Calculated properties

BEEF-vdW on rev-vdW-DF2 geometries predicts that an ordered monolayer of the phosphonic acid C7H9O3P (R-PO(OH)2 → RPO3H* + ½ H2, R = benzyl) on clean Ni(111) (3.21 molecules per nm², 1 per cell) (remark: not checked against measurements; uncertain by about 0.2 μB) has a change in the ferromagnetic slab's spin moment on coating of 0.2 μB per molecule.